Crystal; Case; Method; Remark; Result
bare tungsten(110); "ZrCl4 adsorbed on a full inhibitor layer of butanethiol (bound by BuSH → C4H9S* + ½ H2; 6.1 per nm²), less one molecule per cell,, 1.48 nm² periodic slab model"; optB88-vdW//r²SCAN+rVV10; "not checked against measurements; it binds more strongly between the inhibitors; the reference layer relaxed to a lower form"; molecular adsorption energy (negative if bound) -0.63 eV
bare copper(100); "reaction Hf(NMe2)4 → Hf(NMe2)3* + NMe2* (Hf(NMe2)4 = tetrakis(dimethylamido)hafnium) at a full inhibitor layer of aniline (bound by aniline → C6H6N* + ½ H2; 3.9 per nm²), less one molecule per cell,, cell footprint 1.01 nm², gas pressure set to 10 Pa"; transition-state theory on optB88-vdW//r²SCAN+rVV10; "not checked against measurements; with estimated vibrations"; decadic logarithm of the rate coefficient in s⁻¹ for reaction out of the adsorbed state at 250 °C -3.4
clean TiN(100); "reaction RuO4 → RuO3* + O* at a full inhibitor layer of acetic acid (bound by AcOH → C2H3O2* + ½ H2; 5.6 per nm²), less one molecule per cell,, cell footprint 1.78 nm², gas pressure set to 10 Pa"; transition-state theory on r²SCAN+rVV10; "not checked against measurements; an unconfirmed saddle; its electronic state is in doubt; the product can fall back, so it assumes a further step that takes 1 s; with estimated vibrations"; "log10 of the net turnover frequency in s⁻¹ at 150 °C, neglecting competing reactions -8.8; log10 of the net turnover frequency in s⁻¹ at 250 °C, neglecting competing reactions -6.9; log10 of the net turnover frequency in s⁻¹ at 350 °C, neglecting competing reactions -5.6"
clean NiAl(110); reaction Ru(EtCp)2 → Ru(EtCp)* + EtCp* (Ru(EtCp)2 = bis(ethylcyclopentadienyl)ruthenium), cell footprint 0.92 nm², gas pressure set to 10 Pa; transition-state theory on rev-vdW-DF2//r²SCAN+rVV10; "this method missed its lab check on sticking probabilities; a lower path may exist; crowded by its periodic images; the product can fall back, so it assumes a further step that takes 1 s; with estimated vibrations"; "log10 of the net turnover frequency in s⁻¹ at 150 °C, neglecting competing reactions -12.4; log10 of the net turnover frequency in s⁻¹ at 250 °C, neglecting competing reactions -11.0; log10 of the net turnover frequency in s⁻¹ at 350 °C, neglecting competing reactions -11.3; log10 of the net turnover frequency in s⁻¹ at 450 °C, neglecting competing reactions -11.6"
amorphous Al2O3 with 7.2 OH per nm²; "reaction C8H11O3Si* + H2 → C8H12O3Si + H* at a full inhibitor layer of trimethoxy(phenyl)silane (bound by SiPh(OMe)3 + H* → SiC8H11O2* + CH4O; 1.8 per nm²), 1.11 nm² cell, gas at 10 Pa"; transition-state theory on ωB97M-V//r²SCAN+rVV10; "r2SCAN+rVV10 missed its lab check on layers' densities and losses; one patch of a glass that a learned potential made; other bonds change too; the slab has a lower form; with estimated vibrations"; "Arrhenius activation energy for desorption of the gaseous product at 250 °C 1.77 eV; log10 of the first-order rate constant for desorption of the gaseous product in s⁻¹ at 250 °C 4.1"
hydroxylated monoclinic HfO2(-111), with 2.3 terminal OH and 2.3 bridging OH per nm²; "reaction O-[C3H9Si]* + Hf(NMe2)4 → O-Hf(NMe2)3* + [C3H9Si]NMe2 (Hf(NMe2)4 = tetrakis(dimethylamido)hafnium) at a full inhibitor layer of (dimethylamino)trimethylsilane (bound by SiMe3(NMe2) + H* → SiC3H9* + C2H7N; 3.1 per nm²), less one molecule per cell,, 1.31 nm² cell"; r²SCAN+rVV10; "not checked against measurements; the reference layer relaxed to a lower form"; "reaction energy from the separated reactants to the adsorbed products -0.27 eV; reaction energy from the separated reactants to the separated products -1.88 eV"
amorphous TiO2 with 4.1 OH per nm², carrying the product of O-H* + Mo(NMe2)4 → O-Mo(NMe2)3* + HNMe2; H2 adsorbed, 1.46 nm² cell; optB88-vdW//r²SCAN+rVV10; "not checked against measurements; one patch of a glass that a learned potential made; the precursor's own reaction is doubtful"; molecular adsorption energy (negative if bound) -0.07 eV
amorphous MoO3 surface bearing 4.1 OH groups per square nanometer, a model of the native oxide on Mo metal; "tetrakis(dimethylamido)hafnium adsorbed on a full inhibitor layer of 3-hexyne (bound by hexyne + H* → C6H11*; 2.7 per nm²), less one molecule per cell,, 1.46 nm² periodic slab model"; transition-state theory on HSE06-D3(BJ)//r²SCAN+rVV10; "not checked against measurements; one patch of a glass that a learned potential made; with estimated vibrations"; "Arrhenius activation energy of molecular desorption at 250 °C 0.80 eV; log10 k_des (k_des in s⁻¹) for desorption of the intact molecule at 150 °C 9.5; log10 k_des (k_des in s⁻¹) for desorption of the intact molecule at 250 °C 11.4; log10 k_des (k_des in s⁻¹) for desorption of the intact molecule at 350 °C 12.6"
amorphous SiO2 with 4.1 OH per nm²; "reaction O-[C3H9Si]* + Ta(NtBu)(NMe2)3 → O-Ta(NtBu)(NMe2)2* + [C3H9Si]NMe2 (Ta(NtBu)(NMe2)3 = (tert-butylimido)tris(dimethylamido)tantalum) at a full inhibitor layer of (dimethylamino)trimethylsilane (bound by SiMe3(NMe2) + H* → SiC3H9* + C2H7N; 2.8 per nm²), 1.45 nm² cell, gas at 10 Pa"; transition-state theory on rev-vdW-DF2//r²SCAN+rVV10; "not checked against measurements; from a constrained structure, not a true saddle; one patch of a glass that a learned potential made; the slab has a lower form; with estimated vibrations"; decadic logarithm of the rate coefficient in s⁻¹ for reaction out of the adsorbed state at 250 °C -14.5
Si(100)-(2×1), with one H on each dimer atom, carrying the product of Si-H* + MoCp2H2 → Si-MoH2(C5H5)* + CpH; H2 adsorbed, cell footprint 1.18 nm², gas pressure set to 10 Pa; transition-state theory on HSE06-D3(BJ)//r²SCAN+rVV10; "not checked against measurements; the precursor's own reaction is doubtful"; log₁₀ of the equilibrium fractional surface coverage of the undissociated molecule at 250 °C, reactions excluded -6.3
amorphous WO3 with 4.1 OH per nm² (a model of tungsten's native oxide), carrying the product of O-H* + Mo(MeCp)(CO)2(NO) → O-Mo(CO)2(NO)* + MeCpH; reaction Mo(CO)2(NO)* + H2 → MoH(CO)2(NO)* + H* (with that H on an atom that held the fragment), 1.46 nm² periodic slab model; r²SCAN+rVV10; "not checked against measurements; a lower path may exist; includes a rearrangement of the surface; one patch of a glass that a learned potential made; the path was followed in a higher electronic state; the precursor's own reaction is doubtful"; energy barrier with respect to the adsorbed state 1.53 eV
bare ruthenium(0001); "triisobutylaluminium adsorbed on a full inhibitor layer of aniline (bound by aniline → C6H6N* + ½ H2; 1.9 per nm²), 1.57 nm² periodic slab model"; rev-vdW-DF2//r²SCAN+rVV10; not checked against measurements; molecular adsorption energy (negative if bound) -1.67 eV
La2O3(0001) (hexagonal, hydroxylated, 10.0 OH/nm²); "reaction [C6H6N]* + MoCl5 → Cl* + [C6H6N]MoCl4 at a full inhibitor layer of aniline (bound by aniline + OH* → C6H6N* + H2O; 3.3 per nm²), cell footprint 1.20 nm², gas pressure set to 10 Pa"; transition-state theory on rev-vdW-DF2//r²SCAN+rVV10; "not checked against measurements; from a constrained structure, not a true saddle; the constraint may raise the top; the slab has a lower form; the surface has many forms, and lower ones may exist; with estimated vibrations"; log10 of the reaction probability at 400 °C -2.9
disordered RuO2 layer on Ru(0001), with 3.8 OH per nm² (a model of ruthenium's native oxide); "tetrakis(dimethylamido)hafnium adsorbed on a full inhibitor layer of pyridine (bound by pyridine → pyridine*; 1.9 per nm²), 1.57 nm² cell"; r²SCAN+rVV10; "not checked against measurements; one patch of a glass that a learned potential made; the reference layer relaxed to a lower form"; molecular adsorption energy (negative if bound) -1.63 eV
a-Ta2O5 with a surface OH coverage of 4.7 per nm²; "reaction O-H* + MoCl5 → O-MoCl4* + HCl at a full inhibitor layer of butanethiol (bound by BuSH + OH* → C4H9S* + H2O; 3.1 per nm²), less one molecule per cell,, 1.27 nm² periodic slab model"; rev-vdW-DF2//r²SCAN+rVV10; "not checked against measurements; from a constrained structure, not a true saddle; one patch of a glass that a learned potential made; the products lie above the transition state; the slab has a lower form"; "ETS relative to the separated reactants -0.39 eV; transition-state energy difference between the inhibited and uninhibited surfaces (inhibited − uninhibited, each at its best site) 1.55 eV"
bare Mo(110); "reaction CoCp2 → C10H9Co* + H* (by C-H scission; CoCp2 = bis(cyclopentadienyl)cobalt), 1.12 nm² cell"; optB88-vdW//r²SCAN+rVV10; "r2SCAN+rVV10 missed its lab check on barriers; crowded by its periodic images"; ETS relative to the separated reactants -3.48 eV
β-Si3N4(0001) with 6.0 OH and 6.0 NH per nm², carrying the product of O-H* + Mo(C6H6)2 → O-Mo(C6H6)(C6H6·H)*; reaction Mo(C6H6)(C6H6·H)* + H2 → Mo(C6H6·H)(H2)* + C6H6 (with the co-reactant's H-H bond parted), cell footprint 1.50 nm², gas pressure set to 10 Pa; transition-state theory on rev-vdW-DF2//r²SCAN+rVV10; "not checked against measurements; a lower path may exist; a structure isn't fully relaxed; its electronic state is in doubt; the saddle may be that of another motion; the slab has a lower form"; "log10 of the net turnover frequency in s⁻¹ at 150 °C, neglecting competing reactions -7.3; log10 of the net turnover frequency in s⁻¹ at 250 °C, neglecting competing reactions -5.0; log10 of the net turnover frequency in s⁻¹ at 350 °C, neglecting competing reactions -3.5; log10 of the net turnover frequency in s⁻¹ at 450 °C, neglecting competing reactions -2.4"